DFT results

At the HISS level, In3AlP2Sb2 (space group #156) shows a lowest optical phonon at the zone centre (negative if imaginary) of 31.93 cm⁻¹.